Computed values

Task: estimate the PBEsol on HSE06 geometries result for Ba on Hf's site next to Ta on Hf's site in monoclinic HfO2 (P21/c) (charge -2, spin 1/2, about C1 symmetry, nucleus: Ta with 7 O at 1.94 to 2.35 Å, part of the defect and with the most spin) (remark: transition-metal guests' couplings missed their lab check; much of the isotropic part may be the PAW potential's error; the PAW potential made test molecules' isotropic parts too large; the orbital term is left out, and may be large; the isotropic part lacks core polarization).
Answer: isotropic ¹⁸¹Ta hyperfine coupling a -263 MHz